Simulation summary

Q: What does PBEsol give for trigonal ordered Mg0.375Zn0.625O (P3m1) (ordered, space group P3m1, 12% unlike pairs)?
A: The volumetric mass density is 4.631 g/cm³, the mean nearest-neighbour distance is 1.971 Å, the a is 3.253 Å and the lattice constant c is 20.65 Å.

Task: estimate the PBE result for tetragonal ZrHfPb2O6 (P4/mmm).
Answer: volumetric mass density 8.933 g/cm³, mean nearest-neighbour distance 2.252 Å, a 5.898 Å, lattice constant c 4.169 Å and mean distance d_avg of the 12 nearest atoms from the Pb site 2.949 Å

Task: estimate the PBEsol result for CuZr (Pm-3m) (-1% uniaxial strain along [110]).
Answer: volumetric mass density 7.678 g/cm³, mean nearest-neighbour distance 2.784 Å, shortest Zr–X distance (X in the first shell) 2.784 Å, longest Zr–neighbour distance in the first coordination sphere 2.798 Å and average transverse strain 0.408 %
When unstrained CuZr (amorphous) is measured, the density is 7.3 g/cm³.

Q: What does r2SCAN give for rhombohedral Cd2SbBr (R-3m)?
A: The volumetric mass density is 6.271 g/cm³, the mean nearest-neighbour distance is 2.982 Å, the a is 4.346 Å, the lattice constant c is 20.71 Å and the mean distance d_avg of the 6 nearest atoms from the Cd site is 3.052 Å.